## chlorine incorporated in place of oxygen in an amorphous In-Zn-O network (In-to-Zn ratio of 1 to 2)
HSE06 results
remark: a learned potential made the glass; not checked against measurements; the sites that gave a value needn't be typical
std. dev. of ΔE_r among sites (O vacancy filling, reactant ½Cl2, charge state +2 to +1, Fermi level at the CB minimum): 0.97 eV

## single Cl-for-O substitution in an amorphous oxide with cation composition In:Ga:Zn = 1:1:2
HISS results
remark: a learned potential made the glass; not checked against measurements
std. dev. of ΔE_r among sites (O vacancy filling, reactant ½Cl2, charge state +2 to +1, Fermi level at the CB minimum): 0.90 eV